First-principles data

Within PBE, LiLaSn (space group F-43m) is found to have a density of 4.51 g/cm³ and a cohesive energy of 3.49 eV/atom.
Within r²SCAN, LaRh<sub>6</sub>AlGe<sub>3</sub> (space group No. 187) is found to have a density of 9.65 g/cm³, an energy above competing phases of 30 meV/atom, a cohesive energy of 5.52 eV/atom and a states at Fermi level of 0.41 per eV per atom.
Within r²SCAN, KCu<sub>4</sub>Ge<sub>2</sub> (space group No. 166) is found to have a density of 5.77 g/cm³, an energy above competing phases of 70 meV/atom, a cohesive energy of 3.48 eV/atom and a states at Fermi level of 0.43 per eV per atom.
Within r²SCAN, K<sub>3</sub>PO<sub>4</sub> (space group No. 59) is found to have a density of 2.66 g/cm³, an energy above competing phases of 19 meV/atom and a cohesive energy of 4.54 eV/atom. Experiment gives K3PO4 (phase not stated) a density of 2.564 g/cm³ (290 K, orthorhombic).
Within r2SCAN+rVV10, LiMgPtIn (space group No. 216) is found to have a density of 8.54 g/cm³, an energy above competing phases of -47 meV/atom, a cohesive energy of 3.73 eV/atom and a states at Fermi level of 0.30 per eV per atom.
Within r²SCAN, Na<sub>8</sub>O<sub>3</sub>(O<sub>2</sub>) (space group No. 123) is found to have a density of 2.36 g/cm³ and a cohesive energy of 2.99 eV/atom.
AcRuGe<sub>2</sub> (space group No. 63) was studied in r²SCAN, where its density equals 8.96 g/cm³, its energy above competing phases equals 2 meV/atom, its cohesive energy equals 5.10 eV/atom and its states at Fermi level equals 0.32 per eV per atom.
multilayer Ti<sub>2</sub>CO<sub>2</sub> MXene was studied in r2SCAN+rVV10, where its density equals 4.30 g/cm³, its energy above competing phases equals 154 meV/atom and its cohesive energy equals 6.94 eV/atom.
Lu<sub>3</sub>ThP<sub>4</sub> (space group No. 221) was studied in r²SCAN, where its density equals 8.16 g/cm³, its energy above competing phases equals 31 meV/atom, its cohesive energy equals 5.81 eV/atom and its states at Fermi level equals 0.20 per eV per atom.
Ta<sub>3</sub>BSe (space group No. 63) was studied in r2SCAN+rVV10, where its density equals 13.24 g/cm³, its energy above competing phases equals 50 meV/atom, its cohesive energy equals 7.44 eV/atom and its states at Fermi level equals 0.39 per eV per atom.
Within r²SCAN, Ru<sub>2</sub>PtSiP (space group No. 156) is found to have a density of 10.55 g/cm³, an energy above competing phases of 53 meV/atom, a cohesive energy of 5.85 eV/atom and a states at Fermi level of 0.25 per eV per atom.
Within r²SCAN, NpO<sub>3</sub> (space group No. 15) is found to have a density of 6.71 g/cm³ and a cohesive energy of 6.19 eV/atom.
Sr<sub>2</sub>SnF<sub>6</sub> (space group No. 12) was studied in r2SCAN+rVV10, where its density equals 4.58 g/cm³, its energy above competing phases equals 15 meV/atom and its cohesive energy equals 5.07 eV/atom.
Within r²SCAN, β1-NiZn (space group P4/mmm) is found to have a density of 8.91 g/cm³, an energy above competing phases of -51 meV/atom, a cohesive energy of 3.32 eV/atom and a states at Fermi level of 0.27 per eV per atom.
Within r2SCAN+D4, ThTeF<sub>2</sub> (space group No. 160) is found to have a density of 8.03 g/cm³ and an energy above competing phases of 31 meV/atom.
K<sub>2</sub>HgCl<sub>2</sub>F<sub>2</sub> (space group No. 139) was studied in rev-vdW-DF2, where its density equals 3.91 g/cm³ and its energy above competing phases equals 19 meV/atom.
Within r²SCAN, Li<sub>2</sub>BaCaH<sub>6</sub> (space group No. 123) is found to have a density of 2.94 g/cm³ and a cohesive energy of 2.69 eV/atom.
Within PBE, ScZrTe4 (space group P2/m) is found to have a density of 5.69 g/cm³, an energy above competing phases of 53 meV/atom, a cohesive energy of 4.25 eV/atom and a states at Fermi level of 0.37 per eV per atom.
Within r2SCAN+rVV10, delafossite CuGaO<sub>2</sub> is found to have a density of 6.36 g/cm³, an energy above competing phases of -13 meV/atom and a cohesive energy of 4.77 eV/atom. When CuGaO2 (R-3m) is measured, the density is 6.034 g/cm³ (X-ray).
RaBaPt (space group F-43m) was studied in r2SCAN+rVV10, where its density equals 8.08 g/cm³, its energy above competing phases equals 30 meV/atom, its cohesive energy equals 3.94 eV/atom and its states at Fermi level equals 0.57 per eV per atom.
Within r2SCAN+rVV10, CdAs<sub>2</sub>H<sub>6</sub>I<sub>2</sub> (space group No. 12) is found to have a density of 3.90 g/cm³, an energy above competing phases of 62 meV/atom and a cohesive energy of 2.35 eV/atom.
Li2Zn2(CO3)3 (space group C2) was studied in r²SCAN, where its density equals 3.60 g/cm³, its energy above competing phases equals 15 meV/atom and its cohesive energy equals 5.13 eV/atom.
Th<sub>2</sub>Ir<sub>4</sub>B<sub>4</sub>C<sub>2</sub>H (space group No. 5) (no spin) was studied in r²SCAN, where its density equals 13.66 g/cm³, its cohesive energy equals 6.96 eV/atom and its states at Fermi level equals 0.34 per eV per atom.
ZrGeTe (space group No. 129) was studied in r2SCAN+rVV10, where its density equals 7.07 g/cm³, its energy above competing phases equals -59 meV/atom, its cohesive energy equals 5.10 eV/atom and its states at Fermi level equals 0.18 per eV per atom. When it is measured, the density is 7.66 g/cm³ (tetragonal, X-ray density).